Calculated properties

Compound	Space group	Theory	Remark	Result
KYCo2O5	P2/c, No. 13	r2SCAN+U	-	theoretical Eg 1.6 eV
PbCuF6	P-1	HSE06	-	theoretical direct band gap 2.84 eV
Y2NbReN6	R3, No. 146	DD-r2SCANH with spin-orbit coupling	-	DD-r²SCANH direct–fundamental gap difference Eg,dir − Eg 0.13 eV
LiNiF4	P-421m	HSE06	-	largest site-resolved magnetic moment 0.90 μ_B; magnetization 0.19 T; FM stabilisation energy against the most favourable competing order 0.0 meV per magnetic atom
TbPtIn	P-62m, No. 189	PBE	4f moments left out	net magnetic moment μ 0.0 μB per atom
CrNbI6	P-31m	r2SCAN+rVV10	-	largest site-resolved magnetic moment 3.29 μ_B; magnetization 0.20 T; FM stabilisation energy against the most favourable competing order 17 meV per magnetic atom
Mg9Pt4Ge	P63/mmc, No. 194	r2SCAN	-	density 6.99 g/cm3; formation energy with respect to competing phases 25 meV atom⁻¹; cohesion energy 3.66 eV atom⁻¹; DOS at the Fermi level 0.34 per eV per atom
Cs2RuH5	Cm, No. 8	r2SCAN	-	net magnetic moment μ 0.0 μB per atom
YFe2GaC	Cmcm, No. 63	r2SCAN	-	largest site-resolved magnetic moment 2.09 μ_B; magnetization 0.00 T; abs((N_↑ − N_↓)/(N_↑ + N_↓)) at EF 0.0 %; FM stabilisation energy against the most favourable competing order -157 meV per magnetic atom
LiMgRhAu	F-43m, No. 216	r2SCAN	-	E_form -0.4 eV atom⁻¹
FeCoAl5	Cm, No. 8	r2SCAN	-	density 4.18 g/cm3; formation energy with respect to competing phases 53 meV atom⁻¹; cohesion energy 4.17 eV atom⁻¹; DOS at the Fermi level 0.20 per eV per atom
cesium orthoborate (Cs3BO3)	P63/m, No. 176	diffusion Monte Carlo on cohesion (with LDA's fixed nodes)	-	diffusion Monte Carlo cohesive energy 4.37 eV atom⁻¹